DFT results

F-covered Mo(111) surface (atomic F adlayer), 1.2 nm² cell by rev-vdW-DF2 (remark: the surface itself rearranges) → work function at a coverage of 17.5 per nm² 7.14 eV, adsorbate Bader charge, averaged over the adlayer, at 17.5 adsorbates/nm² -0.63 e, work function at a coverage of 20.0 per nm² 7.18 eV, adsorbate Bader charge, averaged over the adlayer, at 20.0 adsorbates/nm² -0.62 e